Mg2CdZnS4 (P4mm) was studied in PBE, where its hole eff. mass (directional harmonic avg.) equals 0.500 m₀.